DFT results

| compound | space group | system | functional | result |
|---|---|---|---|---|
| CNI | R3m | - | r²SCAN+rVV10 | principal EFG component Vzz at I 150.66 10²¹ V/m²; I quadrupolar asymmetry parameter ηQ 0.00; highest ν_NQR(¹²⁷I) 751.9 MHz |
| lead magnesium iodide (Pb₃MgI₈) | No. 166 | - | r2SCAN | principal EFG component Vzz at I -13.65 10²¹ V/m²; I quadrupolar asymmetry parameter ηQ 0.00; ¹²⁷I quadrupolar coupling constant CQ 227.1 MHz |
| Gd₂SnS₂I₄ | No. 164 | element: I | r²SCAN+rVV10 | principal EFG component Vzz at I -2.00 10²¹ V/m²; I quadrupolar asymmetry parameter ηQ 0.00; ¹²⁷I quadrupolar coupling constant CQ 33.30 MHz; highest ν_NQR(¹²⁷I) 10.00 MHz |
| AuAlI₄Br₂ | No. 140 | - | r²SCAN+rVV10 | principal EFG component Vzz at I 77.73 10²¹ V/m²; I quadrupolar asymmetry parameter ηQ 0.28; highest ν_NQR(¹²⁷I) 381.9 MHz |
| IOCl | P21 | - | r²SCAN+rVV10 | principal EFG component Vzz at I -185.17 10²¹ V/m²; I quadrupolar asymmetry parameter ηQ 0.15; highest ν_NQR(¹²⁷I) 920.1 MHz |
| NICl | No. 12 | - | r²SCAN+rVV10 | principal EFG component Vzz at I 188.07 10²¹ V/m²; I quadrupolar asymmetry parameter ηQ 0.04; highest ν_NQR(¹²⁷I) 938.3 MHz |